Calculated properties

Ga₄N₃As (space group Pmm2) | revTPSS | density of states within about 0.2 eV of the Fermi energy: 0.093 states/eV per atom
Sr₂TaSnO₆ (space group P4/mmm) | LAK (remark: doubtful) | density of states within about 0.2 eV of the Fermi energy: 0.113 states/eV per atom
TaNbSb₂ (space group Imm2) | PET-MAD-S 1.6 (machine-learned potential) | bulk modulus B: 119 GPa
Zn4S3Te (space group Cm) | PBE0@PBE | calculated E_gap: 2.60 eV
NiAs-type titanium(II) sulfide | r²SCAN | density of states within about 0.2 eV of the Fermi energy: 0.624 states/eV per atom | average Fermi velocity: 2.713 10⁵ m/s
tungsten dioxide, 2D slab | PBE | electron affinity (EA): 4.97 eV
Sn3GeO8 (space group Cmmm) | PBEsol | calculated minimum vertical band gap: 0.885 eV
BaZrNi₁₀ (space group P6/mmm), (0001)-plane biaxial strain: -2% | PBE | relative change in the (0001) interplanar spacing: 1.449 %